With DFT (PBEsol), we obtain for the (10-10) surface plane of TiNbMo4Ru2 (space group R-3m) (3.8 Å film) a work function of 4.0 eV.

Calculations on a tin dopant on a silicon site (Sn_Si) in ZrFe10Si2 (space group C2/m) (1 in 4) with SOGGA yield a D(E) averaged from about 0.4 eV below to about 0.4 eV above EF of 0.933 states/eV per atom, a spin polarization ratio near the Fermi energy of -12.61 %, a total magnetization of the cell of 38.37 Bohr magnetons and a largest single-site spin moment (m_max) of 2.268 Bohr magnetons.